Calculations on Ca,W-codoped polar orthorhombic ZrO2 (Pca2₁) with 6.25% Ca and 6.25% W on the cation sites (0 GPa, Zr28Ca2W2O64 quasirandom supercell, single configuration) with GGA-PBEsol (remark: not checked against measurements) yield a B_VRH of 190 GPa and an isotropic aggregate shear modulus, (GV + GR)/2 of 95 GPa.
With r²SCAN on r²SCAN+rVV10 geometries, we obtain for adsorbed atomic I on clean Cu(111) surface (surface coverage 1.14 nm⁻²) a work function (WF) of the surface with the adsorbed species of 4.74 eV.
With r²SCAN + dilute-defect thermodynamics, we obtain for an aluminum vacancy in tetragonal Al2Cu (space group I4/mcm) (remark: this method missed its lab check on diffusion in compounds) an apparent activation energy of defect formation at 300 °C in the perfectly stoichiometric compound of 1.22 eV, an apparent defect formation energy at 300 °C, 0.2 at.% excess Al of 1.45 eV and an apparent defect formation energy at 300 °C, 0.2 at.% excess Cu of 0.99 eV.
Calculations on the reaction Mo(NMe2)4 → Mo(NMe2)3* + NMe2* (Mo(NMe2)4 = tetrakis(dimethylamido)molybdenum) at a full inhibitor layer of bis(dimethylamino)dimethylsilane (bound by SiMe2(NMe2)2 → SiC6H17N2* + ½ H2; 2.0 per nm²) on clean Mo(110) surface (slab cell with a surface area of 1.54 nm²) with optB88-vdW//r²SCAN+rVV10 (remark: not checked against measurements; a product has no bond to the surface, and might desorb; the inhibitors move aside, over an unknown barrier) yield a reaction energy with the products still adsorbed, referenced to the separated reactants of 0.41 eV.
Calculations on an O atom (bonded to 1 In, 1 Ga and 1 Zn at 1.81 to 2.08 Å) in amorphous InGaZnO4 with a low mass density of 5.24 g cm⁻³ (non-defective cell, melt-quench realization 8) with LAK on r²SCAN geometries (remark: such values missed their lab check; a learned potential made the glass) yield a ¹⁷O NMR quadrupolar coupling parameter C_Q of 4.71 MHz.
With r²SCAN-D4//ωB97X-D3(BJ), we obtain for the dissociative (e,2e) ionization of gas-phase Ti(OH) to Ti⁺ and neutral OH (remark: not checked against measurements; a ground state's spin is unsure) a reaction threshold energy from thermochemistry at 0 K of 11.25 eV.
Calculations on an O atom (bonded to 1 In, 1 Ga and 1 Zn at 1.81 to 2.10 Å) in amorphous In-Ga-Zn oxide (In:Ga:Zn = 1:1:2) (defect-free, quenched sample 1) with LAK on r²SCAN geometries (remark: such values missed their lab check; a learned potential made the glass) yield a ¹⁷O NMR quadrupolar coupling parameter C_Q of 4.95 MHz.
Calculations on a defect pair of a nitrogen-on-oxygen substitution and a lithium-on-zinc substitution in B4 ZnO (C3v-symmetric defect, net charge -1) with PBEsol at r²SCAN's lattice yield a ⟨d(N–Zn)⟩ over 3 Zn neighbors of the defect N of 1.904 angstrom and a ⟨d(Li–O)⟩ over 3 O neighbors of the defect Li of 1.934 angstrom.